First-principles data

Calculations on the gas-phase ion-pair formation e⁻ + Bi(OMe) → Bi⁺ + OCH3⁻ + e⁻ with PBE0-D3(BJ)//ωB97X-D3(BJ) (remark: not checked against measurements; an atom's spin-orbit lowering may be too small) yield a thermochemical threshold energy at 0 K of 8.07 eV.
Calculations on the gas-phase dissociative ionization e⁻ + ZnEt(OEt) → ZnEt⁺ + OEt + 2 e⁻ with B2GP-PLYP-D3(BJ)//ωB97X-D3(BJ) (remark: not checked against measurements; a structure keeps a stray imaginary mode) yield a thermochemical threshold energy at 0 K of 10.61 eV.
With ωB97M-V//ωB97X-D3(BJ), we obtain for the gas-phase dissociative ionization e⁻ + InCl2(OH2) → InCl(OH2) + Cl⁺ + 2 e⁻ (remark: not checked against measurements) a thermochemical threshold energy at 0 K of 15.13 eV.
Calculations on the gas-phase dissociative electron attachment e⁻ + ReO2(OMe) → ReO2⁻ + OCH3 with PBE0-D3(BJ)//ωB97X-D3(BJ) (remark: not checked against measurements) yield a thermochemical threshold energy at 0 K of 2.26 eV.